formula, space group, case, method, remark, result
Zr₂Be₂Zn, Cmmm, -, r²SCAN, -, density 5.70 g/cm³; energy above competing phases -2 meV/atom; cohesive energy 4.34 eV/atom; states at Fermi level 0.49 per eV per atom
GdRhTe, F-43m, "temperature: 300, mass of: Rh, mass: 25.0", "Boltzmann equation in r²SCAN, with Rh's mass set to 25", without scattering by spins, "lattice thermal conductivity along b at 300 K by the Boltzmann equation in r2SCAN, with one element's mass changed 9.42 W/(m K); lattice thermal conductivity along c at 300 K by the Boltzmann equation in r2SCAN, with one element's mass changed 9.42 W/(m K)"
Li₄Sn, R3̄m, -, r²SCAN, -, phonon-limited resistivity at 300 K 39.7 μΩ cm
double perovskite barium magnesium tungstate, -, -, r²SCAN+rVV10, -, shear modulus 86 GPa; Young's modulus 215 GPa
tetradymite-type Bi₂Te₂Se, -, -, r²SCAN+rVV10, -, net moment 0.00 μB/atom
CdPt₃O₆, Cmmm, -, r²SCAN, -, calculated gap's slope with the logarithm of the volume -2.79 eV; gap's slope with pressure 12.8 meV per GPa; calculated least direct gap's slope with the logarithm of the volume -2.75 eV
CdIn₅S₈, F4̄3m, -, r²SCAN, -, energy of formation -0.74 eV/atom
Ti₃Sn₇O₂₀, Cmmm, -, "Meep, on r²SCAN with the gap of HSE06", -, efficiency of a flat lens's zone at 633 nm 31.5 %
Ca₂Pd₆As₅, I4/mmm, -, r²SCAN, -, "resistivity at 300 K of a square wire 8 nm wide in r2SCAN, with any correction for spin-orbit coupling 59.1 μΩ cm; Drude lifetime of the electrons at 300 K in r2SCAN, with any correction for spin-orbit coupling 5.4 fs; phonon-limited resistivity at 77 K by Ziman's formula in r2SCAN, with any correction for spin-orbit coupling 9.95 μΩ cm; plasma energy in r2SCAN, with any correction for spin-orbit coupling 4.42 eV; rise of the phonon-limited resistivity with temperature at 300 K in r2SCAN, with any correction for spin-orbit coupling 0.344 % per K; ratio of the highest to the lowest resistivity by direction in r2SCAN, with any correction for spin-orbit coupling 1.02"
LaHg2, P6/mmm, -, r²SCAN+D4, -, shear modulus 26 GPa; Young's modulus 68 GPa
MnSn2O6, Pbcn, -, r²SCAN+U, -, energy of formation -1.89 eV/atom
K2Te3, Pnma, -, r²SCAN+rVV10, -, density 4.16 g/cm³; energy above competing phases -28 meV/atom; cohesive energy 2.72 eV/atom